Ga5Al3Se7S [#156]
functional: rev-vdW-DF2
electron effective mass: 0.20 mₑ

Mg2HgSe2Te [Cmc21]
functional: DFT (r2SCAN)
electron effective mass: 0.18 mₑ

WMo3S6Se2 [Imm2]
functional: r²SCAN+D3(BJ)
electron effective mass: 0.62 mₑ

In5GaAlN7 [R3m], -1.5% uniaxial strain along [0001], other dimensions held
functional: DFT (r2SCAN)
electron effective mass: 0.14 mₑ

ZrP2O6Cl2 [#164]
functional: rev-vdW-DF2
remark: doubtful
electron effective mass: 1.27 mₑ

CH6BF4N3 [R3m], at 1 GPa
functional: mTASK
electron effective mass: 3.08 mₑ

Ag2CdSiSTe3 [#1], ordered, space group P1, 50% unlike pairs
functional: DFT (PBEsol)
remark: doubtful: the gap is so narrow that the bands may be inverted
electron effective mass: 0.10 mₑ

magnesium tungsten nitride (Mg3WN4) [#121]
functional: DFT (r2SCAN)
electron effective mass: 0.70 mₑ

C3IN [P21/m], at 3 GPa
functional: rev-vdW-DF2
electron effective mass: 0.62 mₑ

strontium sodium sulfide (SrNa2S2) [#164]
functional: DFT (r2SCAN)
electron effective mass: 0.30 mₑ

NaAgO2 [Pmmm]
functional: DFT (r2SCAN)
electron effective mass: 0.59 mₑ

thallium plutonium chloride (Tl2PuCl6) [#164]
functional: HISS
remark: doubtful
electron effective mass: 4.40 mₑ

AgBGeO4 [I-4]
functional: DFT (PBEsol)
electron effective mass: 0.38 mₑ

CO2-III, P = 6 GPa
functional: HSE06+D3
electron effective mass: 1.15 mₑ

InGaAl2P4 [R3m]
functional: AM05
electron effective mass: 0.36 mₑ

C50H48N6S2 [#2]
functional: rVV10
electron effective mass: 2.15 mₑ